hafnium oxide (HfO2), O PKA, monoclinic baddeleyite structure, axes a < b < c, β = 99°, bonded to 3 Hf, 192-atom cell at 0 K, kicked along [0.56 1 0.7], 55° from pointing at a bonded neighbour, on a line that passes 0.8 Å from the O atom 2.7 Å ahead, one trajectory after a recoil of 35.7 eV by HSE06 on r2SCAN geometries (remark: not checked against measurements) -> energy stored in the relaxed damage 5.11 eV
clean CoSi2(111) with the surface stacking sequence Si/Co/Si, Sn atom (bonded to 2 Cl, and to Si of the surface) of intact adsorbed SnCl4, coverage 0.91 per nm² by PBEsol ΔSCF on r2SCAN+rVV10 geometries (remark: not checked against measurements; partly dissociated, with a bond stretched by over 18%; at best metastable, as a reacted form is lower) -> core-level Sn 3d5/2 binding-energy shift (relative to Sn bonded to 4 Cl in gaseous SnCl4, after adding the adsorbate-free surface's work function) -3.47 eV
a-SiO2 with a low mass density, one NO molecule, at one cell's bottleneck, centred 2.93 Å from the nearest atom of the undisturbed glass, closest contact N to O 2.95 Å, at the transition state by r2SCAN+rVV10 (remark: the glass is a bond-switching model; the search can miss sites where the gas takes an electron or reacts; what the saddle joins is unconfirmed; the top is approximate, as no saddle converged) -> harmonic wavenumber of the guest with the glass held still (highest mode) 2000 cm-1, harmonic wavenumber of the guest with the glass held still (2nd highest mode) 170 cm-1, harmonic wavenumber of the guest with the glass held still (3rd highest mode) 90 cm-1, harmonic wavenumber of the guest with the glass held still (4th highest mode) 50 cm-1
W in Pm-3n, Li diffusing interstitially by RPBE on r2SCAN geometries (remark: not checked against measurements) -> solution energy at the highest saddle (against bulk Li) 5.50 eV
Si(100)-(2×1):F with one F per dimer Si atom, one impact of a neutral 25 eV F atom, incident along the normal, aimed at a point 0.1 Å from the highest Si atom, on a line that passes 0.59 Å from F 1.5 Å above the top and 0.10 Å from Si at the top, slab at 0 K by r2SCAN (remark: not checked against measurements; one trajectory, not a mean) -> lasting energy change (of the relaxed slab holding the F and whatever left it, at rest, over the untouched slab and the free projectile) -3.81 eV
the aqueous cleavage of the B-O bond of B(OH)2-OSi(OH)3 (a cluster model of borosilicate glass) by HF, 6 further explicit waters, etchant at 1 mol/L, an alternative to the lowest path found, associative path by ωB97M-V/C-PCM//B3LYP-D4 (remark: this method missed its lab check) -> Gibbs energy barrier at 25 °C (largest rise from the reactants or any minimum reached first) 50.6 kJ/mol
Si3N4 (amorphous, surface NH2: 4.3 nm⁻², surface NH: 4.3 nm⁻²), etch step (*N)3SiF + HCl(g) → (*N)2SiClF + *NH (HCl breaking the Si-N back bond), at the Si that starts bonded to F at 1.61, N at 1.74, N at 1.74 and N at 1.75 Å, whose 1.74 Å bond breaks, 1.16 nm² cell by RPBE//r2SCAN+rVV10 (remark: r2SCAN+rVV10 missed its lab check on barriers; a higher saddle may lie on the way; a proton is already shared or passed in the adsorbed state; its edge-sharing tetrahedra may be unusually reactive; one patch of a glass that a learned potential made; one site of one small amorphous model; the saddle covers only a later part of the step; the surface is metastable, as it has a lower form) -> activation barrier (from the adsorbed state) 2.35 eV
hafnium zirconium oxide (HfZrO4) in Pc, W_Hf-C_O complex, polar orthorhombic phase, Hf and Zr in alternate (001) planes, charge -1, spin 1/2, on the O site with 1 Hf and 2 Zr at a mean 2.11 Å, about C1 symmetry, nucleus: Zr with 7 O at 2.04 to 2.24 Å, 3.41 Å from the atom with the most spin by r2SCAN on HSE06 geometries -> net spin on the atom (in its Voronoi cell) 0.009 electrons
lateral Si diffusion within the coincidence-lattice interface of Ir(111) on N-terminated TiN(111), matched at 16:13 surface cells, rotated by 13.9°, TiN strained by 0.8% and 0.8% by RPBE (remark: the same calculation in r2SCAN missed its lab check; an idealized interface) -> segregation energy from its most stable site in bulk Ir (negative if bound) -1.37 eV
amorphous multicomponent oxide with In, Ga and Zn cations in a mole ratio of 2:3:1, O atom (neighbours Ga at 1.83 Å (which has 4 O), In at 2.07 Å (6 O), In at 2.21 Å (6 O)), defect-free, quenched sample 3, 1 eV broadening, energy scale calibrated to ZnO's measured peak by r2SCAN with half a core hole (remark: not checked against measurements; a learned potential made the glass) -> peak cross-section of the O K-edge absorption (1st of 3 peaks) 0.74 Mb, peak cross-section of the O K-edge absorption (2nd of 3 peaks) 1.40 Mb, peak cross-section of the O K-edge absorption (3rd of 3 peaks) 0.42 Mb
4-atom Nb cluster on TiN(111) terminated by a complete O layer at the positions of the next N layer, unreacted with the surface by r2SCAN+rVV10 (remark: this method missed its lab check; rests on an intact structure that is metastable against reacting with the surface; an idealized termination; the flat form isn't level) -> energy of the heaped or upright form less the flat-lying form -0.80 eV
zinc and germanium co-doped AlN, rocksalt phase, at 12.5% and 12.5% of the cation sites, respectively, stress-free, one quasi-random Al36Zn6Ge6N48 cell by HSE06 on r2SCAN+rVV10 geometries (remark: the same calculation in r2SCAN+rVV10 missed its lab check) -> energy relative to the wurtzite phase 443.0 meV per formula unit
interstitial Au in amorphous La2O3, charge +1, Fermi level at mid-gap, mean over cells' lowest sites by DD-PBE0 on r2SCAN geometries (remark: not checked against measurements; a learned potential made the glass; the glass settled further in some cells) -> solution energy (against a free Au atom) -2.09 eV
rutile SnO2 in P42/mnm, Sc on Sn's site, charge +1, spin 1, about C2v symmetry, nucleus: Sc with 6 O at 2.01 to 2.27 Å, part of the defect, 2.27 Å from the atom with the most spin by r2SCAN on HSE06 geometries -> net spin on the atom (in its Voronoi cell) -0.021 electrons
dissociation of adsorbed H2O2 into 2 adsorbed OH on Rh(111) at an O precoverage of 11.9 nm⁻², 1.01 nm² cell by harmonic transition-state theory on optB88-vdW//rev-vdW-DF2 (remark: the same calculation in rev-vdW-DF2 missed its lab check on clean surfaces' barriers; any barrier to entering the layer is left out) -> log10 of the reaction probability per collision from the gas (300 °C, if the layer doesn't block it) -0.3
wurtzite AlN in P63mc, Mg_Al-Ge_Al complex, charge +1, spin 1/2, about Cs symmetry, nucleus: Al with 4 N at 1.89 Å, 2.86 Å from the atom with the most spin by PBEsol on HSE06 geometries (remark: the isotropic part lacks core polarization) -> isotropic ²⁷Al hyperfine coupling a 4.01 MHz, axial ²⁷Al hyperfine coupling b (A∥ = a + 2b) 0.31 MHz
short-circuited Ru(0001)/HfO2(111)/Ru(0001) capacitor with a polar Pca2_1 film, 6 cation planes thick, hcp Ru strained to fit the film, abrupt single-domain model, polarization counted from cubic fluorite, with 1 O added for each outermost cation at its top interface, polarized toward the top interface by r2SCAN+rVV10 (remark: not checked against measurements) -> shift of the top interface's electron barrier from the stoichiometric interface's 0.71 eV
sapphire (Al2O3), N_O-Ca_Al complex, charge +1, spin 1/2, about C1 symmetry, nucleus: Al with 6 O at 1.80 to 2.03 Å, 3.47 Å from the atom with the most spin by DD-PBE0 on HSE06 geometries (remark: this charge is never the stable one) -> quadrupole coupling eQVzz/h of ²⁷Al -4.71 MHz, net spin on the atom (in its Voronoi cell) 0.001 electrons
titanium aluminum carbide (Ti2AlC) in P63/mmc, Cl at a vacancy trap on the Al sublattice, Cl next to 6 Ti and 6 Al, including the vacancy's formation, Cl taken from HCl with release of H2, removed Al referred to the pure element by RPBE on rescaled r2SCAN geometries (remark: not checked against measurements) -> solution energy (without zero-point energy) 1.40 eV, solution energy (with zero-point energy from r2SCAN) 1.39 eV
vanadium nitride (VN) in P-6m2, Be diffusion via vacancies, on N's site, paired with a vacancy of N by RPBE on r2SCAN geometries (remark: not checked against measurements; a structure wasn't relaxed in its final electronic state; activation energies built on it missed their lab check) -> migration barrier (within the (001) plane) 2.92 eV, upper bound on the migration barrier (in all three dimensions) 3.58 eV, top of the highest hop in which the guest moves (above the lowest guest-vacancy pair) 1.98 eV
the reaction Ir(acac)(CO)2* → Ir(CO)2* + acac* on Ir(211) precovered with 2.2 Si per nm², 1.82 nm² cell, acac: acetylacetonate by rev-vdW-DF2 (remark: this method missed its lab check on clean surfaces' barriers; the saddle has no imaginary mode on a rigid slab; it binds differently on the clean surface) -> energy of the transition state less that on the clean surface, both relative to the gas 1.66 eV
monoclinic ZrO2, Nb_Zr-Mg_Zr complex, charge -1, atom: Nb with 7 O at 1.85 to 2.34 Å, part of the defect by HSE06 ΔSCF on r2SCAN geometries (remark: such values missed their lab check, which had only other elements) -> core-level Nb 3d binding-energy shift (relative to Nb on Zr's site at charge +1) -0.50 eV
anatase-structured TiO2–ZrO2 ordered as a (001) superlattice, 5 and 1 cation planes in turn, stress-free, space group C2221, the ideal anatase cell's axes a ≤ b by LDA (remark: the same calculation in r2SCAN+rVV10 missed its lab check; functionals disagree on whether it's polar) -> soft-mode frequency along a 52 cm-1, soft-mode frequency along b 52 cm-1, soft-mode frequency along c 355 cm-1, soft-mode share of the ionic permittivity along a 0.15, soft-mode share of the ionic permittivity along b 0.15, soft-mode share of the ionic permittivity along c 0.61
cubic Y2O3 in Ia-3, Sb on Y's site, on the Y site with 6 O neighbours at a mean 2.28 Å, net spin 1 μB at charge -3 and 0 μB at charge -4 by DD-r2SCAN (remark: it has rearranged away from the named sites; one charge is never the lowest (negative U); the same atoms are lower as another defect; the host also self-traps holes; such values missed their lab check) -> emission width at 0 K (hole capture at charge -4) 0.47 eV